DFT results

Formula	Symmetry	Method	Average Zr Bader charge [e]	Average Ti Bader charge [e]	Average Co Bader charge [e]
ZrTi2Co9	R-3m	DFT-r2SCAN	1.62	1.36	-0.48